{"formula": "luzonite-type Ga3AlAs4", "case": "Ta_{i}, alloy with an ordered atomic arrangement", "xc": "r2SCAN", "Bader charge of the Ta atom (defect charge +2) [e]": 1.00, "Bader charge of the Ta atom (defect charge +1) [e]": 0.88, "Bader charge of the Ta atom (defect charge 0) [e]": 0.70, "Bader charge of the Ta atom (defect charge -1) [e]": 0.60}